* Co3NiSi8 in Cmmm, -0.5% biaxial strain in the (001) plane: PET-MAD-S 1.6 (machine-learned potential) volume 12.5 Å3/atom